DFT results

* Rh_6 cluster on monolayer WS2, lowest total energy among the structures sampled, no cluster-surface reaction: PBEsol (remark: the same calculation in r2SCAN+rVV10 missed its lab check) binding energy per atom against isolated adatoms (positive if bound) 1.00 eV, energy to detach one atom as an isolated adatom 1.63 eV, energy per atom relative to the bulk metal 2.11 eV, binding energy per atom against free atoms (positive if bound) 4.57 eV, energy to split into adsorbed clusters of 4 and 2 atoms 2.13 eV, energy to split into adsorbed clusters of 3 and 3 atoms 2.32 eV
* Cu_3 on clean Ti-terminated TiN(111), lowest total energy among the structures sampled, no cluster-surface reaction: PBEsol (remark: the same calculation in r2SCAN+rVV10 missed its lab check; the program warned about an electronic state; the slab's magnetism may be an artefact) binding energy per atom against isolated adatoms (positive if bound) 0.20 eV, energy to detach one atom as an isolated adatom 0.38 eV
* W_4 cluster on α-cristobalite SiO2(101) (4.9 NH2/nm²), lowest total energy among the structures sampled, no cluster-surface reaction: HSE06+D3(BJ)//r2SCAN+rVV10 (remark: the same calculation in r2SCAN+rVV10 missed its lab check; may include a change of the surface itself; rests on an intact structure that is metastable against reacting with the surface; the surface is metastable, as it has a lower form; the flat form isn't level) binding energy per atom against isolated adatoms (positive if bound) 3.01 eV, binding energy per atom against free atoms (positive if bound) 4.02 eV, energy to split into adsorbed clusters of 2 and 2 atoms 5.00 eV
* Ir_4/β-Si3N4(0001) (bare surface), lowest total energy among the structures sampled, no cluster-surface reaction: HSE06+D3(BJ)//r2SCAN+rVV10 (remark: the same calculation in r2SCAN+rVV10 missed its lab check; the surface is metastable, as it has a lower form) binding energy per atom against isolated adatoms (positive if bound) 0.17 eV, binding energy per atom against free atoms (positive if bound) 5.95 eV, energy to split into adsorbed clusters of 2 and 2 atoms -0.53 eV
* Co_3 cluster on monolayer WSe2, lowest total energy among the structures sampled, no cluster-surface reaction: r2SCAN+rVV10 (remark: this method missed its lab check; rests on an intact structure that is metastable against reacting with the surface) binding energy per atom against isolated adatoms (positive if bound) 0.60 eV, binding energy per atom against free atoms (positive if bound) 2.31 eV
* Zn cluster with 2 atoms on W(110), lowest total energy among the structures sampled, no cluster-surface reaction: PBEsol (remark: the same calculation in r2SCAN+rVV10 missed its lab check) binding energy per atom against isolated adatoms (positive if bound) 0.09 eV, energy to detach one atom as an isolated adatom 0.17 eV, energy per atom relative to the bulk metal -0.33 eV, binding energy per atom against free atoms (positive if bound) 1.92 eV
* adsorbed platinum cluster of 5 atoms on clean AlN(10-10), lowest total energy among the structures sampled, no cluster-surface reaction: rev-vdW-DF2 (remark: the same calculation in r2SCAN+rVV10 missed its lab check; a larger cell may hold a lower, longer shape) binding energy per atom against isolated adatoms (positive if bound) 0.74 eV, energy to detach one atom as an isolated adatom 1.09 eV, energy per atom relative to the bulk metal 0.96 eV, energy to split into adsorbed clusters of 3 and 2 atoms 1.86 eV
* adsorbed cobalt cluster of 2 atoms on clean ZrN(100), lowest total energy among the structures sampled, no cluster-surface reaction: RPBE (remark: the same calculation in r2SCAN+rVV10 missed its lab check) binding energy per atom against isolated adatoms (positive if bound) 0.41 eV, energy to detach one atom as an isolated adatom 0.82 eV, energy per atom relative to the bulk metal 1.47 eV, binding energy per atom against free atoms (positive if bound) 2.88 eV
* Au cluster with 6 atoms on Ta(110), lowest total energy among the structures sampled, no cluster-surface reaction: PBEsol (remark: the same calculation in r2SCAN+rVV10 missed its lab check) binding energy per atom against isolated adatoms (positive if bound) 0.02 eV, energy to detach one atom as an isolated adatom 0.02 eV, energy per atom relative to the bulk metal -0.87 eV, binding energy per atom against free atoms (positive if bound) 4.60 eV, energy to split into adsorbed clusters of 4 and 2 atoms 0.10 eV, energy to split into adsorbed clusters of 3 and 3 atoms 0.12 eV
* a 2-atom Au cluster on bare β-Mo2N(001), lowest form found, unreacted with the surface: r2SCAN+rVV10 (remark: this method missed its lab check; the slab's magnetism may be an artefact) binding energy per atom against isolated adatoms (positive if bound) -0.88 eV, energy to detach one atom as an isolated adatom -1.76 eV, energy per atom relative to the bulk metal 0.72 eV, binding energy per atom against free atoms (positive if bound) 3.10 eV
* adsorbed Ag cluster of size n = 3 on Si(111) whose top Si atoms each carry one H, lowest total energy among the structures sampled, no cluster-surface reaction: PBEsol (remark: the same calculation in r2SCAN+rVV10 missed its lab check) binding energy per atom against isolated adatoms (positive if bound) 0.65 eV, energy to detach one atom as an isolated adatom 1.04 eV, energy per atom relative to the bulk metal 1.51 eV, binding energy per atom against free atoms (positive if bound) 1.58 eV
* Ag_4 cluster on α-Al2O3(0001) hydroxylated with 15.3 bridging OH per nm², lowest total energy among the structures sampled, no cluster-surface reaction: r2SCAN+rVV10 (remark: this method missed its lab check) binding energy per atom against isolated adatoms (positive if bound) 1.03 eV, energy to detach one atom as an isolated adatom 1.72 eV, energy per atom relative to the bulk metal 1.50 eV, binding energy per atom against free atoms (positive if bound) 1.67 eV, energy to split into adsorbed clusters of 2 and 2 atoms 0.95 eV
* Ru cluster with 4 atoms on θ-TaN(0001), the next N sites being fully occupied by NH, lowest total energy among the structures sampled, no cluster-surface reaction: PBEsol (remark: the same calculation in r2SCAN+rVV10 missed its lab check; rests on an intact structure that is metastable against reacting with the surface; an idealized termination) binding energy per atom against isolated adatoms (positive if bound) 0.88 eV, energy to detach one atom as an isolated adatom 1.19 eV, energy per atom relative to the bulk metal 3.22 eV, binding energy per atom against free atoms (positive if bound) 4.55 eV, energy to split into adsorbed clusters of 2 and 2 atoms 2.83 eV
* Pt cluster with 5 atoms on Mo(110), lowest total energy among the structures sampled, no cluster-surface reaction: r2SCAN+rVV10 (remark: this method missed its lab check) binding energy per atom against isolated adatoms (positive if bound) 0.18 eV, energy to detach one atom as an isolated adatom 0.32 eV, energy per atom relative to the bulk metal -0.74 eV, binding energy per atom against free atoms (positive if bound) 6.85 eV, energy to split into adsorbed clusters of 3 and 2 atoms 0.53 eV
* graphene-supported Fe_5 cluster, lowest total energy among the structures sampled, no cluster-surface reaction: r2SCAN+rVV10 (remark: this method missed its lab check) binding energy per atom against isolated adatoms (positive if bound) 1.77 eV, energy to detach one atom as an isolated adatom 2.69 eV, energy per atom relative to the bulk metal 2.46 eV, binding energy per atom against free atoms (positive if bound) 2.42 eV, energy to split into adsorbed clusters of 3 and 2 atoms 3.55 eV
* zinc cluster (n = 2) on a bare monoclinic-phase HfO2(-111) substrate, lowest total energy among the structures sampled, no cluster-surface reaction: r2SCAN+rVV10 (remark: this method missed its lab check) binding energy per atom against isolated adatoms (positive if bound) 0.07 eV, energy to detach one atom as an isolated adatom 0.13 eV, energy per atom relative to the bulk metal 1.08 eV, binding energy per atom against free atoms (positive if bound) 0.60 eV
* Au cluster with 2 atoms on Cu(111), lowest total energy among the structures sampled, no cluster-surface reaction: RPBE (remark: the same calculation in r2SCAN+rVV10 missed its lab check) binding energy per atom against isolated adatoms (positive if bound) -0.03 eV, energy to detach one atom as an isolated adatom -0.05 eV, energy per atom relative to the bulk metal 0.03 eV, binding energy per atom against free atoms (positive if bound) 2.43 eV
* Mo_n cluster (n = 5) adsorbed on a 1T-phase SnS2 monolayer, lowest total energy among the structures sampled, no cluster-surface reaction: PBEsol (remark: the same calculation in r2SCAN+rVV10 missed its lab check; a much lower form may have been missed; a larger cell may hold a lower, longer shape; rests on an intact structure that is metastable against reacting with the surface) binding energy per atom against isolated adatoms (positive if bound) 0.16 eV, energy to detach one atom as an isolated adatom -0.64 eV, energy per atom relative to the bulk metal 1.95 eV, binding energy per atom against free atoms (positive if bound) 5.17 eV
* Mn_2 cluster on monolayer MoS2, lowest total energy among the structures sampled, no cluster-surface reaction: r2SCAN+rVV10 (remark: this method missed its lab check; rests on an intact structure that is metastable against reacting with the surface) binding energy per atom against isolated adatoms (positive if bound) 0.35 eV, energy to detach one atom as an isolated adatom 0.70 eV, binding energy per atom against free atoms (positive if bound) 1.40 eV
* W cluster with 5 atoms on Ti(0001), lowest total energy among the structures sampled, no cluster-surface reaction: r2SCAN+rVV10 (remark: this method missed its lab check; the slab's magnetism may be an artefact) binding energy per atom against isolated adatoms (positive if bound) 1.13 eV, energy to detach one atom as an isolated adatom 1.25 eV, energy per atom relative to the bulk metal 1.74 eV, binding energy per atom against free atoms (positive if bound) 6.62 eV
* 5-atom W cluster on bare CoSi2(111), ending in a Si-Co-Si trilayer, lowest total energy among the structures sampled, no cluster-surface reaction: RPBE (remark: the same calculation in r2SCAN+rVV10 missed its lab check; rests on an intact structure that is metastable against reacting with the surface) binding energy per atom against isolated adatoms (positive if bound) -0.57 eV, energy to detach one atom as an isolated adatom -0.86 eV, energy per atom relative to the bulk metal 1.36 eV, binding energy per atom against free atoms (positive if bound) 6.30 eV
* adsorbed iridium cluster of 2 atoms on clean RuAl(110), lowest total energy among the structures sampled, no cluster-surface reaction: PBEsol (remark: the same calculation in r2SCAN+rVV10 missed its lab check) binding energy per atom against isolated adatoms (positive if bound) 0.39 eV, energy to detach one atom as an isolated adatom 0.77 eV, energy per atom relative to the bulk metal 1.10 eV, binding energy per atom against free atoms (positive if bound) 7.27 eV
* adsorbed tantalum cluster of 4 atoms on clean MgO(100), lowest total energy among the structures sampled, no cluster-surface reaction: HSE06+D3(BJ)//r2SCAN+rVV10 (remark: the same calculation in r2SCAN+rVV10 missed its lab check) binding energy per atom against isolated adatoms (positive if bound) 2.86 eV, binding energy per atom against free atoms (positive if bound) 4.97 eV, energy to split into adsorbed clusters of 2 and 2 atoms 4.49 eV
* adsorbed rhodium cluster of 2 atoms on clean GaN(10-10), lowest total energy among the structures sampled, no cluster-surface reaction: rev-vdW-DF2 (remark: the same calculation in r2SCAN+rVV10 missed its lab check) binding energy per atom against isolated adatoms (positive if bound) 0.81 eV, energy to detach one atom as an isolated adatom 1.62 eV, energy per atom relative to the bulk metal 1.88 eV, binding energy per atom against free atoms (positive if bound) 4.23 eV